HSE06 on r2SCAN geometries gives an In atom (with a share of the trapped electrons; neighbours O at 2.13, 2.14, 2.16, 2.32 and 2.38 Å; nearest metal In at 2.95 Å; 2.51 Å from the defect) at interstitial H (charge -1; as a hydroxyl; nearest metals In at 2.5 Å, Zn at 2.6 Å, In at 2.6 Å, Ga at 2.8 Å and Zn at 2.8 Å) in amorphous InGaZnO4 cooled from the melt at 3 K/ps (remark: such values missed their lab check, which had only other elements; a learned potential made the glass; it may ionize in a larger cell; metals trap two of the electrons, and in HSE06 such forms are almost never as stable as charge +1) a quadrupole coupling constant C_Q of ¹¹⁵In of 285 MHz and a quadrupole asymmetry parameter η of 0.66.